First-principles data

At the GGA-PBE level, Cd substituting for Na in NaPd3O4 (Pm-3n) (1 in 4) (remark: doubtful) shows a DOS within ~0.4 eV of EF of 0.387 states/eV per atom.

According to r2SCAN+D3(BJ), W3TaS8 (Pmm2) has a DOS within ~0.4 eV of EF of 0.200 states/eV per atom.

At the LAK level, Sn2Mn (I4/mcm) shows a DOS within ~0.4 eV of EF of 0.560 states/eV per atom, a degree of spin polarisation around EF of -27.69 % and a maximum site-projected spin moment of 3.278 Bohr magnetons. Experiment gives it an ordered moment of 2.33 μB (tetragonal, for Mn, 4.2 K).

At the GGA-PBE level, MoWSi4 (Cmme) shows a DOS within ~0.4 eV of EF of 0.119 states/eV per atom.

At the GGA-PBE level, VTiMo2N4 (P-3m1) shows a DOS within ~0.4 eV of EF of 0.374 states/eV per atom.

According to DFT-LDA, CdCoSb2S2 (Pm) has a DOS within ~0.4 eV of EF of 0.356 states/eV per atom.

According to WC, V2Nb3TaN6 (P3m1) has a DOS within ~0.4 eV of EF of 0.175 states/eV per atom.

According to r²SCAN, a substitutional As impurity at the Ge site (As_Ge) in Sn5Ge3 (P-43m) (1 out of 12) has a DOS within ~0.4 eV of EF of 0.117 states/eV per atom.

At the GGA-PBE level, antiperovskite InTi3C (Pm-3m) shows a DOS within ~0.4 eV of EF of 0.713 states/eV per atom.

At the GGA-PBEsol level, Hf4CN3 (Cmmm) shows a DOS within ~0.4 eV of EF of 0.259 states/eV per atom.

According to optB88-vdW, a substitutional Cu impurity at the Mn site (Cu_Mn) in MnMg (Pm-3m) (1 out of 16) has a DOS within ~0.4 eV of EF of 0.928 states/eV per atom, a degree of spin polarisation around EF of -3.97 %, a total magnetization of the cell of 4.093 Bohr magnetons and a maximum site-projected spin moment of 3.621 Bohr magnetons.

According to PBE+D3(BJ), As substituting for Te in NbMoSe2Te2 (P-6m2) (1 in 8) (remark: doubtful: the average over energy may be far from the value at the Fermi level itself, and can even change the other way) has a DOS within ~0.4 eV of EF of 0.513 states/eV per atom.

At the SCAN level, GaZr6Te2 (P-62m) (remark: doubtful) shows a DOS within ~0.4 eV of EF of 0.655 states/eV per atom.

According to optB88-vdW, a substitutional Bi impurity at the Te site (Bi_Te) in 1T-PtTe2 (1 out of 18) has a DOS within ~0.4 eV of EF of 0.368 states/eV per atom.

According to r2SCAN+D3(BJ)-ATM, a substitutional Mo impurity at the Ti site (Mo_Ti) in TaTiSi4 (F222) (1 out of 6) has a DOS within ~0.4 eV of EF of 0.295 states/eV per atom.

At the BLYP level, GeSi3 (R-3) shows a DOS within ~0.4 eV of EF of 0.111 states/eV per atom.

According to GGA-PBEsol, a neutral Pd-site vacancy (V_Pd) in NiPdCo (P3m1) (27-atom supercell) has a DOS within ~0.4 eV of EF of 1.228 states/eV per atom, a degree of spin polarisation around EF of -65.74 %, a total magnetization of the cell of 25.21 Bohr magnetons and a maximum site-projected spin moment of 1.915 Bohr magnetons.

At the vdW-DF-cx level, a substitutional Au impurity at the Pd site (Au_Pd) in PdSe2 (Pa-3) (1 out of 8) shows a DOS within ~0.4 eV of EF of 0.563 states/eV per atom.

At the GGA-PBE level, neutral Nb on the Ti site (Nb_Ti) (14-fold site) in NbTi5 (P6/mmm) (36-atom supercell) shows a DOS within ~0.4 eV of EF of 1.359 states/eV per atom.

At the r²SCAN level, a neutral Ti-site vacancy (V_Ti) in CdNiTi (P-62m) (27-atom supercell) shows a DOS within ~0.4 eV of EF of 0.797 states/eV per atom, a degree of spin polarisation around EF of 10.92 %, a total magnetization of the cell of 4.863 Bohr magnetons and a maximum site-projected spin moment of 0.475 Bohr magnetons.

At the r²SCAN level, Zr substituting for Ti in B2 TiRu (Pm-3m) (1 in 16) shows a DOS within ~0.4 eV of EF of 0.249 states/eV per atom.

At the DFT-LDA level, MoNbCN (R3m) shows a DOS within ~0.4 eV of EF of 0.424 states/eV per atom.

According to DFT-LDA, a substitutional Hf impurity at the Ti site (Hf_Ti) in MoTi (Pm-3m) (1 out of 16) has a DOS within ~0.4 eV of EF of 1.500 states/eV per atom.

According to AM05, C2Si3 (Cm) has a DOS within ~0.4 eV of EF of 0.206 states/eV per atom.

At the r²SCAN level, Nb3SrO6 (R3m) shows a DOS within ~0.4 eV of EF of 0.413 states/eV per atom.

At the GGA-PBEsol level, Al substituting for Pb in PbGe (F-43m) (25% Al) shows a DOS within ~0.4 eV of EF of 0.308 states/eV per atom.

At the GGA-PBE level, MoTaS2Te2 (P-6m2) (remark: doubtful) shows a DOS within ~0.4 eV of EF of 0.484 states/eV per atom.

At the r²SCAN level, a substitutional Ga impurity at the Zn site (Ga_Zn) in ZnCuO2 (P3m1) (11.1% Ga doping) shows a DOS within ~0.4 eV of EF of 0.658 states/eV per atom.

At the PBEsol+U level, HfTi2C3 (P-3m1) shows a DOS within ~0.4 eV of EF of 0.141 states/eV per atom.

At the DFT-LDA level, a substitutional I impurity at the Se site (I_Se) (site 3 of 3) in Ta2SSe3 (P3m1) (1 out of 12) (remark: doubtful: the cells may differ in a second way, such as a distortion that only some of them made, so their differences needn't come from the stated change) shows a DOS within ~0.4 eV of EF of 0.523 states/eV per atom.

At the r²SCAN level, K substituting for Ba in Ba3P (P-31m) (1 in 18) shows a DOS within ~0.4 eV of EF of 0.990 states/eV per atom.

According to optB88-vdW, a neutral Ru vacancy in B2 RuAl (Pm-3m) (32-atom cell) has a DOS within ~0.4 eV of EF of 0.679 states/eV per atom.